Task: estimate the r²SCAN+rVV10 result for Nb2NiSe2S4 (C2/m).
Answer: average phonon frequency of the Ni atoms 210 cm^-1, average phonon frequency of the Nb atoms 202 cm^-1, average phonon frequency of the Se atoms 159 cm^-1 and average phonon frequency of the S atoms 280 cm^-1

Q: What does r2SCAN meta-GGA give for PtCrSnO6 (P42nm)?
A: The average phonon frequency of the Pt atoms is 206 cm^-1, the average phonon frequency of the Cr atoms is 320 cm^-1, the average phonon frequency of the Sn atoms is 207 cm^-1 and the average phonon frequency of the O atoms is 483 cm^-1.

Q: What does r2SCAN meta-GGA give for Cu2HgSiSe4 (I-42m)?
A: The phonon band centre is 157 cm^-1, the Debye temperature Θ_D based on the mean phonon frequency ⟨ω⟩ is 302 K, the largest gap in the vibrational density of states (VDOS) is 155 cm^-1, the zero-point energy is 29.3 meV per atom and the specific heat c_v at 298 K is 0.279 J/g·K.

Q: What does r2SCAN meta-GGA give for Cu2HgSnSe2S2 (C2)?
A: The average phonon frequency of the Cu atoms is 111 cm^-1, the average phonon frequency of the Hg atoms is 58 cm^-1, the average phonon frequency of the Sn atoms is 137 cm^-1, the average phonon frequency of the Se atoms is 150 cm^-1 and the average phonon frequency of the S atoms is 252 cm^-1.